Calculated properties

According to G0W0 from r2SCAN, with spin-orbit coupling where it matters, averaged at 300 K, over all directions, Pr2SeS2 in Pnma (start: r²SCAN, carriers: electrons) (remark: without spin-orbit coupling) has a mean electron mass by G0W0 of 0.39 mₑ.

According to RPBE, MgCuGaSn3As6 in P-42m (remark: relaxed again to a volume 8% larger than its try's) has an adsorption energy of OH by RPBE of 0.14 eV.

At the r2SCAN level, YCoSn2 in P2_1/m shows a net magnetic moment of 0.00 μB/atom.

According to HSE06, CaMgS2 in R-3m has a calculated least direct gap of 4.75 eV.

According to HSE06, Ca17CuMo5ReO36 in P1 has a calculated band gap of 2.13 eV.

At the r2SCAN+rVV10 level, RaPb2TeSe2 (01-14) in P-3m1 shows a surface energy of 0.35 J/m2.

At the r2SCAN+U level, CaNiSi2O6 in C2/c shows a calculated band gap of 4.71 eV.

At the r2SCAN level, ThTc4Ge2 in Pnnm shows a shear modulus of 88 GPa and a Young's modulus of 231 GPa.

At the r2SCAN+rVV10 level, a neutral S vacancy defect in CuScS2 in P-3m1 (S-rich growth conditions) shows a formation energy of 2.54 eV.

At the the study of doping limits (r2SCAN, against HSE06's band edges) level, K2HgGeS4 in I-42m shows a p-type doping limit above the valence-band top of 0.70 eV, a n-type doping limit below the conduction-band bottom of 1.43 eV and a higher doping limit of 1.43 eV.

At the r2SCAN level, NiAs-type PtBi (21-30) shows a work function of 4.32 eV.

According to r2SCAN, Lu2Mn2B7C (111) in Pmc2_1 has a surface energy of 2.53 J/m2.

According to r2SCAN, LiHgSn2P2 in P-3m1 has a net magnetic moment of 0.00 μB/atom.

At the r2SCAN level, Nb in P4_2/mnm shows a density of 8.34 g/cm³, an energy above competing phases of 79 meV/atom, a cohesive energy of 6.35 eV/atom and a states at Fermi level of 1.02 per eV per atom. Experimentally, Nb (Im-3m) has a cohesive energy of 725.9 kJ/mol, or 7.523 eV per atom (enthalpy of atomization at 298 K). Experimentally, Nb (cubic, Im-3m) has a density of 8.57 g/cm³ (298 K).

At the r2SCAN level, ZrCo4Zn in F-43m shows a net magnetic moment of 0.94 μB/atom.

According to r2SCAN, SiCH2 in P3m1 has a net magnetic moment of 0.00 μB/atom.